First-principles data

Crystal  Space group  Theory  Hull distance [meV per atom]  Density [g/cm³]
NiAlW2O8  P1  r2SCAN+U  48  7.79